Calculated properties

When KO2RbTl2 (Cm, #8) ((010) biaxial strain, ε = -2.4%) is calculated with DFT-PBEsol, the theoretical band gap is 1.1 eV.
When L12 Ir3Nb is calculated with HISS, the density of states within about 0.4 eV of the Fermi level is 0.220 states/eV per atom.
When Cu2S3TeV (Cm, #8) ((001) biaxial strain, ε = -0.75%) is calculated with HISS+SOC, the theoretical band gap is 0.0 eV.
When nickel stannate (R-3, #148) is calculated with optPBE-vdW, the largest spin moment on one atom is 1.572 μB.
When β-HgS (F-43m) (-1% uniaxial strain along [001]) is calculated with optPBE-vdW, the lowest optical phonon at the zone centre (negative if imaginary) is 148.1 cm⁻¹.
We ran DFT-PBEsol on BiLaO4 (C2/c, #15) and found that its theoretical band gap is 1.0 eV.
When CoITe (Pmmn, #59) is calculated with rVV10, the energy of formation is -0.3 eV per atom.
When AgAl4Cu2 (Cmmm, #65) is calculated with DFT-r2SCAN, the density is 5.363 g/cm³, the mean distance to the nearest neighbour is 2.541 Å, the lattice constant a is 6.115 Å, the lattice constant b is 8.381 Å, the lattice constant c is 4.143 Å and the mean distance from the Ag site to its 12 nearest neighbours is 2.737 Å.
When InGa2AlSb4 (I-4) (+3% uniaxial strain along [110], other dimensions held) is calculated with PET-MAD-S 1.6 (machine-learned potential) (remark: without LO-TO splitting), the top optical phonon is 289 cm⁻¹.
When AlNiRuTi (F-43m, #216) is calculated with DFT-r2SCAN, the bulk modulus is 202 GPa.
When SSeZr (P21/m, #11) is calculated with DFT (LDA), the volume is 23 Å³ per atom.
When Al2CaNiZn (I4mm, #107) (in the SrNiZnAl2 lattice) is calculated with DFT-r2SCAN, the lowest optical phonon at the zone centre (negative if imaginary) is 116.0 cm⁻¹.
When BiIn4Pd4Sb3 (P-43m, #215) is calculated with DFT-PBEsol, the lowest optical phonon at the zone centre (negative if imaginary) is 60.31 cm⁻¹.
When AsAu2RbSe4 (I222, #23) (1.5 GPa) is calculated with DFT-r2SCAN, the volume is 28 Å³ per atom.
We ran r²SCAN+D3(BJ) on Ag5Cu3 (P4/mmm, #123) (remark: doubtful: it includes the strain energy of another functional's geometry) and found that its energy of formation is 0.1 eV per atom.
We ran DFT-HSE06 on Ga (R-3m) and found that its density of states within about 0.4 eV of the Fermi level is 0.195 states/eV per atom.